DFT results

| Compound | Space group | Method | Result |
|---|---|---|---|
| F9 Mg1 Na2 Rb3 | P-3m1 | HSE06 hybrid DFT | size of the largest magnetic moment inside any fluorine atomic sphere 0.43 Bohr magnetons |
| Ag1 Co1 Cr1 F6 | P-31c | HSE06 hybrid DFT | size of the largest magnetic moment inside any cobalt atomic sphere 2.66 Bohr magnetons; size of the largest magnetic moment inside any chromium atomic sphere 2.44 Bohr magnetons |
| KNaFeSi4O10 | P-1 | HSE06 hybrid DFT | size of the largest magnetic moment inside any iron atomic sphere 3.40 Bohr magnetons |
| I1 Mo3 Se3 | R-3 | HSE06 hybrid DFT | size of the largest magnetic moment inside any molybdenum atomic sphere 0.17 Bohr magnetons |
| Ag6MnBr12 | R-3 | HSE06 hybrid DFT | size of the largest magnetic moment inside any manganese atomic sphere 4.36 Bohr magnetons; size of the largest magnetic moment inside any bromine atomic sphere 0.22 Bohr magnetons; size of the largest magnetic moment inside any silver atomic sphere 0.20 Bohr magnetons |
| LiYCoF6 | P42nm | HSE06 hybrid DFT | size of the largest magnetic moment inside any cobalt atomic sphere 2.66 Bohr magnetons |
| Ce4CI2BrCl2 | C2/m | HSE06 hybrid DFT | size of the largest magnetic moment inside any cerium atomic sphere 1.03 Bohr magnetons |
| C2 K1 O6 Rb2 | C2/m | HSE06 hybrid DFT | size of the largest magnetic moment inside any oxygen atomic sphere 0.12 Bohr magnetons |